Q: What does RPBE//r2SCAN+rVV10 give for H2O adsorbed on a full inhibitor layer of butylphosphonic acid (bound by BuPO3H2 → PC4H10O3* + ½ H2; 5.4 per nm²) on pristine W(110) (1.48 nm² supercell) (remark: r2SCAN+rVV10 missed its lab check on layers' densities and losses)?
A: The molecular adsorption energy (negative if bound) is 0.76 eV.

Task: estimate the r2SCAN+rVV10 result for MoCl5 adsorbed on a full inhibitor layer of bis(dimethylamino)dimethylsilane (bound by SiMe2(NMe2)2 + 2 H* → SiC4H13N* + C2H7N; 2.0 per nm²), less one molecule per cell, on amorphous WO3 with 4.1 OH per nm² (a model of tungsten's native oxide) (1.46 nm² cell) (remark: not checked against measurements; one patch of a glass that a learned potential made).
Answer: molecular adsorption energy (negative if bound) -1.87 eV

Task: estimate the optB88-vdW//r2SCAN+rVV10 result for AlCl3 adsorbed on a full inhibitor layer of (dimethylamino)trimethylsilane (bound by SiMe3(NMe2) → SiC5H14N* + ½ H2; 1.9 per nm²), less one molecule per cell, on pristine Ru(0001) (1.57 nm² supercell) (remark: not checked against measurements).
Answer: molecular adsorption energy (negative if bound) -2.62 eV

Task: estimate the ωB97M-V//r2SCAN+rVV10 result for MoOCl4 adsorbed on a-SiO2 substrate with 4.1 Si-CH3 sites per square nanometre (1.45 nm² supercell) (remark: not checked against measurements; one patch of a glass that a learned potential made; the slab may have a lower form).
Answer: molecular adsorption energy (negative if bound) -0.67 eV

Task: estimate the r2SCAN+rVV10 result for bis(ethylcyclopentadienyl)ruthenium adsorbed on a full inhibitor layer of ethanol (bound by EtOH → C2H5O* + ½ H2; 5.4 per nm²) on bare Co(0001) (1.47 nm² cell) (remark: not checked against measurements).
Answer: molecular adsorption energy (negative if bound) -0.64 eV

Task: estimate the HSE06-D3(BJ)//r2SCAN+rVV10 result for benzoic acid adsorbed on a-Si3N4 with 4.3 NH2/nm² and 4.3 NH/nm² (1.16 nm² supercell) (remark: not checked against measurements; one patch of a glass that a learned potential made; the slab has a lower form).
Answer: molecular adsorption energy (negative if bound) -1.24 eV

Q: What does rev-vdW-DF2//r2SCAN+rVV10 give for bis(ethylcyclopentadienyl)ruthenium adsorbed on a full inhibitor layer of acetic acid (bound by AcOH + OH* → C2H3O2* + H2O; 5.4 per nm²), less one molecule per cell, on a-Al2O3 slab with 7.2 surface OH per nm² (1.11 nm² supercell) (remark: not checked against measurements; includes a rearrangement of the surface; one patch of a glass that a learned potential made; the reference layer relaxed to a lower form; the slab has a lower form)?
A: The molecular adsorption energy (negative if bound) is -0.80 eV.

Task: estimate the r2SCAN+rVV10 result for MoO2Cl2 adsorbed on a full inhibitor layer of benzotriazole (bound by benzotriazole → C6H4N3* + ½ H2; 5.0 per nm²) on TiN (100), bare (1.78 nm² supercell) (remark: not checked against measurements; its electronic state is in doubt).
Answer: molecular adsorption energy (negative if bound) -0.48 eV

Task: estimate the optB88-vdW//r2SCAN+rVV10 result for MoCl5 adsorbed on a full inhibitor layer of (dimethylamino)trimethylsilane (bound by SiMe3(NMe2) → SiC3H9* + C2H6N*; 0.8 per nm²) on bare noncrystalline HfO2 (1.19 nm² supercell) (remark: not checked against measurements; includes a rearrangement of the surface; one patch of a glass that a learned potential made).
Answer: molecular adsorption energy (negative if bound) -3.02 eV

Task: estimate the r2SCAN+rVV10 result for MoCl5 adsorbed on a full inhibitor layer of isopropanol (bound by iPrOH → C3H7O* + ½ H2; 3.9 per nm²), less one molecule per cell, on bare Mo(110) (1.54 nm² cell) (remark: not checked against measurements; the inhibitors move aside, over an unknown barrier).
Answer: molecular adsorption energy (negative if bound) -5.46 eV

Task: estimate the optB88-vdW//r2SCAN+rVV10 result for (tert-butyl)phosphine adsorbed on NH2/OH/NH-terminated amorphous Si2N2O (1.7, 3.4 and 3.4 groups/nm², respectively) (1.18 nm² supercell) (remark: not checked against measurements; one patch of a glass that a learned potential made; the slab has a lower form).
Answer: molecular adsorption energy (negative if bound) -0.65 eV

Task: estimate the rev-vdW-DF2//r2SCAN+rVV10 result for MoO2Cl2 adsorbed on a full inhibitor layer of acetic acid (bound by AcOH + OH* → C2H3O2* + H2O; 4.1 per nm²), less one molecule per cell, on a-TiO2 slab with 4.1 surface OH per nm² (1.46 nm² supercell) (remark: not checked against measurements; one patch of a glass that a learned potential made).
Answer: molecular adsorption energy (negative if bound) -0.76 eV